DFT results

Q: What does CCSD(T) with measured sublimation enthalpies give for the reaction Ru(C6H6)(chd)(g) → Ru(s) + chd(g) + C6H6(g) (chd: 1,3-cyclohexadiene)?
A: The ΔH_rxn(298 K) is -0.60 eV.

Q: What does r2SCAN+rVV10 give for Ca-doped polar orthorhombic HfO2 (Pca2₁) with Ca on 3.12% of cation sites and charge-compensating vacancies on 1.56% of O sites ((001)-oriented film at -2% epitaxial strain, biaxial, one Hf31CaO63 special quasirandom structure, uniform switching through the t-phase) (remark: not checked against measurements)?
A: The barrier height for polarization switching is 69.6 meV per formula unit, the end-point energy difference of the switching path (final minus initial) at fixed dopant arrangement is 22.0 meV per formula unit and the ½ΔP on switching, c-axis component is 55.2 μC/cm².

Task: estimate the optB88-vdW//rev-vdW-DF2 result for SiHCl2 on Co/Si-terminated CoSi(100) with 8.5 preadsorbed Cl atoms/nm² (surface cell area 1.17 nm²) (remark: the same calculation in rev-vdW-DF2 missed its lab check on clean surfaces; the surface itself rearranges; the layer rearranges into a higher form than its reference, and a lower one may exist).
Answer: reaction energy to form it from the gases HCl, SiH4 and H2 -0.77 eV and change in adsorption energy relative to the clean surface (positive = weaker binding) 2.22 eV

Q: What does ωB97M(2)//PBE0-D3(BJ) give for the gas-phase reaction Zn(C2H5)(acac) → ZnH(acac) + C2H4 (acac: acetylacetonate) (remark: the same calculation in ωB97M-V missed its lab check)?
A: The reaction enthalpy at 298 K is 99.4 kJ mol⁻¹.

Task: estimate the LAK + Boltzmann transport result for Al-terminated CsCl-type RhAl(111) with a flat, clean surface (primitive surface cell) (remark: the same calculation in r2SCAN missed its lab check on pure metals).
Answer: degree of diffuse electron scattering, 1 - p (0 when purely specular) 0.474, surface-scattering contribution to the resistivity–thickness product per surface, thick-film limit 13.94 μΩ cm nm, 1 - p, unrelaxed (0 for a specular surface) 0.474 and excess resistivity × film thickness per surface, thick-film limit, assuming completely diffuse surface scattering 29.40 μΩ cm nm

Q: What does ωB97M(2)//PBE0-D3(BJ) give for the gas-phase reaction MoCl3(OH)2 → MoCl3(OH) + OH (remark: not checked against measurements)?
A: The bond dissociation enthalpy (BDE) at 298 K is 288.3 kJ mol⁻¹.

Q: What does HSE06 give for interstitial H in amorphous Ga-Zn oxide (Ga:Zn = 1:5) (mean over sites) (remark: a learned potential made the glass; not checked against measurements; the RPA puts such levels lower in energy)?
A: The position of the (+1/-1) defect level below the bottom of the conduction band (hydride centres only in the -1 state) is -0.52 eV.

Task: estimate the RPBE//rev-vdW-DF2 result for CCN adsorbed on the Si-terminated TaSi2(10-12) surface (remark: the same calculation in rev-vdW-DF2 missed its lab check; the surface itself rearranges).
Answer: reaction energy to form it from the gases CH4, NH3 and H2 4.10 eV

Task: estimate the PBEsol + a Boltzmann-Landauer line model result for a polycrystalline fluorite CoSi2 interconnect line with a 2 nm nonconducting liner (2:1 depth:width trench, 295 K, diffuse surface scattering, grain length = wire width) (remark: not checked against measurements; some of the line model's inputs missed their lab checks; the grain boundaries' resistance may not be converged; a grain boundary is taken without spin, though a magnetic state lies lower; the grain boundaries' resistance may depend on the cell).
Answer: resistance per unit length for a 10 nm wide trench 5170 Ω/μm, resistance per unit length for a 15 nm wide trench 1130 Ω/μm, resistance per unit length for a 20 nm wide trench 438 Ω/μm and resistance per unit length for a 50 nm wide trench 33.3 Ω/μm

Q: What does ωB97M-V/C-PCM//B3LYP-D4 give for the aqueous cleavage of the Si-O bond of Si(CH2Cl)(OH)2-OSiH3 (a cluster model of a low-k film or a silane's monolayer) by HF with H3O⁺ (3 further explicit waters, etchant at 1 mol/L, its parts already together, associative path) (remark: this method missed its lab check; the change with temperature is unreliable)?
A: The log10 of the reaction rate per bond in 1/s from the Eyring equation at 80 °C with the preassociated etchant complex at 1 M is -0.5.

Task: estimate the PBEsol on HSE06 geometries result for Fe on Hf's site in monoclinic HfO2 (P21/c) (charge 0, spin 2, about C1 symmetry, nucleus: O with 1 Fe at 2.06 Å and 3 Hf at 2.17 to 2.42 Å, 2.06 Å from the atom with the most spin) (remark: the ground state is unsure).
Answer: isotropic hyperfine interaction with the oxygen-17 nucleus -4.43 MHz, oxygen-17 anisotropic hyperfine constant b, defined by A∥ = a + 2b 1.23 MHz, ¹⁷O quadrupole coupling constant -3.46 MHz and net spin within the atom's Voronoi cell 0.049 electrons

Task: estimate the PBE0-D3(BJ)//ωB97X-D3(BJ) result for gaseous CH3CCl3 (name: 1,1,1-trichloroethane) (remark: not checked against measurements).
Answer: IP_ad (cation is a complex of weakly interacting fragments) 10.53 eV, AEA to a weakly bound anionic complex of fragments 0.95 eV and VDE of the anionic complex of weakly interacting fragments 3.71 eV

Q: What does PBEsol give for tetragonal (P42/nmc) HfO2 doped with 6.25 at.% Ti (cation basis) (in-plane cell vectors of the polar phase's (001) plane scaled by 0% biaxial strain, own orientation of lowest energy, one special quasi-random Hf30Ti2O64 cell) (remark: not checked against measurements; the tetragonal cell is distorted, and is tetragonal only on average)?
A: The pseudocubic short-axis length is 4.999 angstrom, the intermediate-length cell edge in the pseudocubic setting is 5.074 angstrom and the longest pseudocubic lattice parameter is 5.219 angstrom.

Q: What does PBE0-D3(BJ)//ωB97X-D3(BJ) give for the gas-phase dissociative ionization e⁻ + W(CO)5(NCMe) → W(CO)4(NCMe)⁺ + CO + 2 e⁻ (NCMe: acetonitrile) (remark: not checked against measurements)?
A: The thermodynamic threshold (T = 0 K) is 9.11 eV.

Q: What does ωB97M-V/SMD//B3LYP-D4 with no outer waters give for aqueous [SnCl2(H2O)4]²⁺ (octahedral, singlet)?
A: The IAO net charge q(Sn) is 1.76 e, the average IAO charge per Cl ligand is -0.39 e, the average net charge per water ligand from IAO population analysis is 0.25 e and the most positive H atomic charge (IAO) is 0.467 e.

Q: What does PBE0-D3(BJ) give for the gas-phase reaction SeI → Se + I (remark: spin-orbit coupling is treated only roughly)?
A: The R(Se-I_LG) in the reactant, LG = leaving group is 2.440 angstrom, the total bond order to the leaving ligand (Wiberg-Mayer analysis) is 1.29, the relaxed stretching force constant of the bond being broken is 226 N/m, the net Bader charge on the leaving group in the reactant is 0.04 e and the ΔE_elec for dissociation into unrelaxed fragments is 230 kJ mol⁻¹.

Task: estimate the r2SCAN+rVV10 result for an unsupported ultrathin film of alpha-phase Al2O3 (corundum, R-3c) consisting of 8 cation layers parallel to (01-12) (1 adsorbed H2O per face per 24 Å² surface unit cell, indices based on a 4.8 × 4.8 × 13.0 Å unit cell) (remark: not checked against measurements).
Answer: energy with respect to the bulk α phase (corundum, R-3c) and gas-phase H2O at 0 K 191.6 meV per cation

Q: What does ωB97X-D3(BJ) give for gaseous RuI2⁺ (sextet, cation of: ruthenium diiodide) (remark: a ground state's spin is unsure)?
A: The distance from central Ru to ligand I is 2.463 angstrom and the angle between two Ru–I bonds is 124 °.

Q: What does ωB97M-V/C-PCM//B3LYP-D4 give for the aqueous reaction H2O + H6O9Si3 (SMILES O[Si]1(O)O[Si](O)(O)O[Si](O)(O)O1) → Si(OH)3(OSi(OH)2(OSi(OH)3)) (undissociated molecules at 1 mol/L in pure water, no explicit solvent) (remark: checked against only a few measurements)?
A: The reaction free energy at 25 °C is 18.5 kJ mol⁻¹.

Task: estimate the r2SCAN on r2SCAN+rVV10 geometries result for the reaction Si-Si + HF → Si-F + H-Si of one molecule with one Si-Si bond in hydrogenated amorphous Si network (H12Si108) in which 10% of the atoms are H (local geometry of one bond chosen for a low-lying saddle point: length 2.49 Å, target Si attached to 4 Si, departing Si attached to 4 Si at 82°, 111° and 132° relative to the bond) (remark: barely checked against measurements; a learned potential made the glass; other bonds change too; probably about 0.2 eV too low, to judge by coupled cluster on molecules; the highest of 2 saddles).
Answer: activation energy relative to the molecule's lowest-energy state next to the bond 0.79 eV

Q: What does transition-state theory on r2SCAN+rVV10 give for the reaction Hf(NMe2)4 → C8H23HfN4* + H* (by C-H scission; Hf(NMe2)4 = tetrakis(dimethylamido)hafnium) at a full inhibitor layer of pyridine (bound by pyridine → C5H4N* + ½ H2; 4.7 per nm²), less one molecule per cell, on pristine W(110) (at a gas pressure of 10 Pa, in a 1.48 nm² simulation cell) (remark: not checked against measurements; assumes that the H is carried off; the inhibitors move aside, over an unknown barrier; with estimated vibrations)?
A: The log10 of the site-normalized net reaction rate in s⁻¹ at 150 °C, with competing channels neglected is -7.2, the log10 of the site-normalized net reaction rate in s⁻¹ at 250 °C, with competing channels neglected is -7.2 and the log10 of the site-normalized net reaction rate in s⁻¹ at 350 °C, with competing channels neglected is -7.1.

Q: What does r2SCAN give for a Ga atom (bonded to 5 O; 2.47 Å from the defect) at interstitial H (charge -1; as a hydroxyl; nearest metals Zn at 2.4 Å, Ga at 2.5 Å, Zn at 3.0 Å, In at 3.2 Å and Ga at 3.3 Å) in amorphous indium gallium zinc oxide with an atomic ratio of In:Ga:Zn = 4:2:3 (remark: not checked against measurements; a learned potential made the glass; it may ionize in a larger cell; metals trap two of the electrons, and in HSE06 such forms are almost never as stable as charge +1; includes a lasting rearrangement of the glass; without the cell's charged background, about 0.2 eV higher per unit of positive charge; with the core hole its sign may differ)?
A: The initial-state Ga 1s core-level shift (CLS) from the mean Ga binding energy in the defect-free film is 0.44 eV and the defect-induced initial-state shift in the Ga 1s binding energy of the same atom is 0.14 eV.

Q: What does ωB97M-V//ωB97X-D3(BJ) give for the gas-phase dissociation Ge(OH)(OtBu)⁻ → Ge(OtBu) + OH⁻ (remark: not checked against measurements)?
A: The dissociation energy at 0 K is 2.92 eV.

Q: What does LAK ΔSCF on r2SCAN geometries give for an O atom (bonded to 3 Hf at 2.06 to 2.10 Å; 3.5 Å into the monoclinic HfO2(010) from the electrode's outer plane) in a stack of monoclinic HfO2(010) between Mo(110) electrodes (remark: atoms' shifts narrowly missed their lab check; one small model of the interface; the shift's zero is unsure by a few tenths of an eV)?
A: The core-level shift (CLS) of O 1s from its mean binding energy in (010)-oriented monoclinic HfO2 between 3 and 5.5 Å from the metal is -0.11 eV.

Task: estimate the r2SCAN+rVV10 result for BuNH2 adsorbed on Mo(110), with half a layer of O in threefold hollows (2×1) (intact molecule, surface coverage 0.89 nm^-2) (remark: not checked against measurements).
Answer: adsorption energy, negative when adsorption is favourable -1.60 eV

Q: What does r2SCAN give for an interstitial W atom (W_i) in ordered Sc0.125Al0.875N (No. 8) (atomically ordered alloy) (remark: this charge state isn't settled)?
A: The Q_Bader(W), q = +2 is 0.86 e.

Task: estimate the r2SCAN result for AlN with dual cation substitution by Mg (16.7%) and Ta (8.33%) in the layered-hexagonal (h-BN-type) phase, layers held planar (Al36Mg8Ta4N48 SQS supercell, one configuration, coherent with wurtzite (0001) at 0% biaxial strain) (remark: not checked against measurements).
Answer: energy relative to the wz film 324.7 meV per formula unit

Q: What does r2SCAN-D4//ωB97X-D3(BJ) give for the gas-phase dissociative ionization e⁻ + GeH(OH)2 → Ge(OH)2⁺ + H + 2 e⁻ (remark: not checked against measurements)?
A: The thermodynamic threshold (T = 0 K) is 10.72 eV.

Q: What does r2SCAN+rVV10 give for polar orthorhombic (Pca21) Hf0.5Zr0.5O2 with Ge on 6.25% of the cation sites ((001) film at -3% biaxial strain, one quasi-random Hf15Zr15Ge2O64 cell) (remark: not checked against measurements)?
A: The a lattice parameter is 5.119 angstrom, the unit-cell parameter b is 4.867 angstrom and the c-axis length is 5.162 angstrom.

Task: estimate the DD-r2SCAN result for an interstitial H atom neighboring a substitutional Sb dopant (H_i–Sb_Si) in Si (ground-state structure at each charge state q).
Answer: lowest principal value of the force dipole tensor at defect charge q = 0 (positive when it dilates the crystal) 7.8 eV, second-largest principal component of the elastic dipole tensor for charge state 0 (positive if the defect expands the lattice) 7.8 eV and maximum eigenvalue of the elastic dipole tensor P_ij for q = 0 (positive = expansive) 9.3 eV

Task: estimate the DD-r2SCAN result for a Zn-site vacancy neighboring Li incorporated on the Zn sublattice (V_Zn–Li_Zn) in zinc oxide (ZnO) (ground-state structure at each charge state q) (remark: the pair may not be bound; not checked against measurements).
Answer: lowest principal value of the force dipole tensor at defect charge q = -3, Fermi level at the top of the valence band (positive when it dilates the crystal) -0.6 eV, middle eigenvalue of the elastic dipole tensor, charge state -3, E_F at the valence band maximum (positive for lattice expansion) 0.7 eV and largest elastic dipole eigenvalue at charge -3, Fermi energy at the valence-band maximum (positive if the lattice expands) 1.1 eV

Q: What does r2SCAN with a full core hole give for an O atom (neighbours Ga at 1.84 Å (which has 4 O), Ga at 1.92 Å (4 O), In at 2.09 Å (5 O); 2.4 Å from the defect) at an O vacancy (charge +2; the missing O was bonded to 2 In and 1 Ga; nearest metals In at 2.2 Å, In at 2.2 Å, Ga at 2.3 Å, Ga at 3.5 Å and Ga at 3.5 Å) in amorphous oxide of In and Ga in the atomic ratio 1:1 (remark: such values missed their lab check; a learned potential made the glass)?
A: The O K-edge absorption onset shift relative to the same atom without the defect is -0.29 eV and the O K-edge NEXAFS centroid shift referenced to the same atom without the defect is -0.21 eV.